{"formula": "ordered ZnS0.5Se0.5", "sg": "P3m1", "case": "uniaxial [0001] strain of -0.5%", "xc": "DFT (PBEsol)", "electron effective mass m* [m0]": 0.13}
{"formula": "MgSn3O4", "sg": "P4mm", "xc": "PBE+D3(BJ)", "electron effective mass m* [m0]": 0.43}
{"formula": "RbVCrO6", "sg": "Imma", "case": "at 4 gigapascals", "xc": "DFT-LDA", "electron effective mass m* [m0]": 0.49}
{"formula": "Se", "sg": "P3121", "case": "(0001) in-plane biaxial strain of +3%", "xc": "DFT-LDA", "electron effective mass m* [m0]": 0.13}
{"formula": "HfPtS4", "sg": "P2/m", "xc": "PBE+D3(BJ)", "electron effective mass m* [m0]": 0.43}
{"formula": "ordered Sn2Ge0.5Si0.5O4", "sg": "P3m1", "xc": "mBJ", "remark": "doubtful", "electron effective mass m* [m0]": 0.62}
{"formula": "InGaZnO4", "sg": "R3m", "case": "uniaxial [11-20] strain of +1%", "xc": "DFT (PBE)", "electron effective mass m* [m0]": 0.18, "experiment": "unstrained InGaZnO4 (amorphous): electron mass = 0.34 m_e"}
{"formula": "ordered Al0.5Sc0.25In0.25N", "sg": "P2/m", "case": "uniaxial [001] strain of +2.4%", "xc": "DFT (PBEsol)", "electron effective mass m* [m0]": 0.39}
{"formula": "PbBi2TiO6", "sg": "R3", "xc": "LDA+U", "electron effective mass m* [m0]": 0.83}
{"formula": "CdSnGe2O7", "sg": "C2", "case": "-2.4% (001) biaxial strain, out-of-plane dimension fixed", "xc": "DFT (PBEsol)", "electron effective mass m* [m0]": 0.26}
{"formula": "PbSi5N8", "sg": "Pm", "xc": "DFT (PBE)", "electron effective mass m* [m0]": 0.62}
{"formula": "Ga3PAs2", "sg": "Cmc21", "case": "using the Al3PAs2 cell parameters", "xc": "r2SCAN meta-GGA", "electron effective mass m* [m0]": 0.16}
{"formula": "TiSi2C3", "sg": "P3m1", "xc": "DFT-LDA", "electron effective mass m* [m0]": 1.07}
{"formula": "K3BaSe2Cl", "sg": "P4/mmm", "xc": "DFT-LDA", "electron effective mass m* [m0]": 0.33}
{"formula": "ScInGa2O6", "sg": "R3", "xc": "DFT-LDA", "electron effective mass m* [m0]": 0.30}
{"formula": "Pb2FeH6", "sg": "Fm-3m", "xc": "DFT (PBE)", "electron effective mass m* [m0]": 0.68}
{"formula": "ordered Mg0.25Hg0.25Zn0.5Te", "sg": "P-4m2", "xc": "SCAN", "electron effective mass m* [m0]": 0.09}
{"formula": "YGaAl2N4", "sg": "P-42m", "case": "on the lattice of InGaAl2N4", "xc": "DFT (PBEsol)", "electron effective mass m* [m0]": 0.25}
{"formula": "Ag6AsPS6", "sg": "R3", "case": "-1.2% uniaxial strain along [0001]", "xc": "r2SCAN meta-GGA", "electron effective mass m* [m0]": 0.47}
{"formula": "ilmenite NaSbO3", "sg": "R-3", "xc": "DFT (PBEsol)", "electron effective mass m* [m0]": 0.39}
{"formula": "TlCu2TaS4", "sg": "Ama2", "xc": "DFT (PBEsol)", "remark": "doubtful", "electron effective mass m* [m0]": 1.14}
{"formula": "Cs2CO3", "sg": "P63/mcm", "case": "using the Tl2CO3 cell parameters", "xc": "DFT (PBEsol)", "electron effective mass m* [m0]": 0.52}
{"formula": "Y2AlBN4", "sg": "Pm", "xc": "MS2", "electron effective mass m* [m0]": 0.52}
{"formula": "Hf4CoIr3Sb4", "sg": "P-43m", "case": "+3% uniaxial strain along [111]", "xc": "r2SCAN meta-GGA", "electron effective mass m* [m0]": 1.74}